{"formula": "non-crystalline Si3N4 with NH2 and NH, rearranged, then with added HF at an areal density of 6.9 nm⁻²", "case": "recoil ejection of SiF2(NH2)(NH3) from the surface, kick along the outward normal to the group fragment of 1 Si, 2 F, 2 N and 5 H as a whole, which has 1 Si-N bond to the surface and whose Si lies 1.24 Å below the highest atom, 1.16 nm² cell at 0 K", "xc": "r2SCAN molecular dynamics", "remark": "not checked against measurements; may be off, as the trajectory didn't conserve energy well; a learned potential made the glass; it's so stretched that it may come apart", "estimated asymptotic outward kinetic energy of SiF2(NH2)2(NH3) for an initial recoil energy of 7.98 eV [eV]": 0.06}